Calculated properties

Compound, Space group, Case, Theory, Result
Mo4V3(100) surface, #139, 6.1 Å thick film, r2SCAN+SOC, work function 3.97 eV
GeTaY(100) surface, #129, 4.0 Å thick film, r2SCAN+SOC, work function 3.31 eV
Au3In5Sn, -, "(010) film, about 14 Å thick ({110} on the underlying cubic axes), with Ag for the outermost In", r²SCAN, work function 4.34 eV
ordered Nb0.75Ta0.25CoSi, #25, -, HISS, density of states N(E) averaged over approximately E_F ± 0.4 eV 0.235 states/eV per atom; near-E_F spin polarization 22.34 %; max. atomic spin moment m_s 1.937 μ_B
NiB, Cmcm, "O substituting for B, 8.33% O", r2SCAN+rVV10, density of states N(E) averaged over approximately E_F ± 0.4 eV 0.355 states/eV per atom
Ni3InSn2, P6/mmm, -, BEEF-vdW, density of states N(E) averaged over approximately E_F ± 0.4 eV 0.464 states/eV per atom
Ag2GeHgSSe3, #8, -, HISS, calculated E_g 1.07 eV
Bi3S3Se, #11, -, r²SCAN, VRH shear modulus G 16.01 GPa; VRH Young's modulus 42.26 GPa; isotropic Poisson ratio (VRH) 0.320; polycrystalline P-wave velocity 3.026 km s⁻¹; aggregate shear-wave velocity V_S 1.557 km s⁻¹; Debye temperature from elastic constants 169.3 K